Computed values

When Mg substituting for Ag in Au4Ag (space group I4/mmm) (1 in 5) is calculated with r2SCAN, the electronic DOS in a window of about ±0.4 eV centered on the Fermi energy is 0.251 states/eV per atom.